Simulation summary

## TiZr₂Se₆ in P-3m1, no. 164, neutral H interstitial defect (Hᵢ), 36-atom supercell, elemental reference states
DFT (LDA) results
remark: doubtful: it includes the strain energy of another functional's geometry
defect formation enthalpy ΔH_f: 1.86 eV

## Al₄CuAg₂Ir in P3m1, no. 156, neutral Ag-on-Al antisite (AgAl) (next to 3 Ir), 32-atom supercell, elemental reference states
SevenNet-0 (machine-learned potential) results
defect formation enthalpy ΔH_f: 1.59 eV

## MnYGeO₅ in P-1, no. 2, neutral Y-site vacancy (VY), 32-atom supercell, elemental reference states
DFT-PBEsol results
defect formation enthalpy ΔH_f: 7.93 eV

## double perovskite FeCa₂SbO₆, neutral He interstitial defect (Heᵢ), 40-atom supercell, elemental reference states
DFT-HSE06 results
remark: not the ground state
defect formation enthalpy ΔH_f: 1.80 eV

## Hf2SnSe6 in C2/m, neutral Se interstitial, 27-atom cell, from the pure elements
mBEEF results
remark: doubtful: it includes the strain energy of another functional's geometry
defect formation enthalpy ΔH_f: 2.19 eV

## Hf₂YCa₃As₆ in C2/m, no. 12, neutral Hf-site vacancy (VHf), 36-atom supercell, elemental reference states
DFT-HSE06 results
remark: doubtful: it includes the strain energy of another functional's geometry
defect formation enthalpy ΔH_f: 7.24 eV

## Mg2Cd3HgS6 in Cm, neutral S vacancy (next to 3 Cd and 1 Mg), 36-atom cell, from the pure elements
DFT-r2SCAN results
defect formation enthalpy ΔH_f: 3.05 eV

## monoclinic CdCs₂I₄ in P2₁/m, no. 11, neutral I-site vacancy (VI) (3-fold site), 28-atom supercell, elemental reference states
DFT-HSE06 results
remark: doubtful: it includes the strain energy of another functional's geometry
defect formation enthalpy ΔH_f: 2.57 eV

## Co₄MoTa in C2/m, no. 12, neutral Mo-on-Co antisite (MoCo) (site 1 of 3), 36-atom supercell, elemental reference states
DFT-PBEsol results
remark: doubtful: it relaxed to a cell whose proportions differ from the given one's by over 8%
defect formation enthalpy ΔH_f: 0.55 eV

## Al₉NiRu₂Ti₄ in P4mm, no. 99, neutral Ru-site vacancy (VRu) (site 1 of 2), 32-atom supercell, elemental reference states
DFT-PBEsol results
defect formation enthalpy ΔH_f: 1.75 eV

## YLaNa₂Se₄ in P2/m, no. 10, neutral La self-interstitial (Laᵢ), 32-atom supercell, elemental reference states
r2SCAN+D3(BJ)-ATM results
remark: doubtful: it includes the strain energy of another functional's geometry
defect formation enthalpy ΔH_f: 0.45 eV

## Ir₄BaGe₆ in I-42m, no. 121, neutral Ge-site vacancy (VGe) (site 1 of 2), 33-atom supercell, elemental reference states
SevenNet-0 (machine-learned potential) results
defect formation enthalpy ΔH_f: 0.65 eV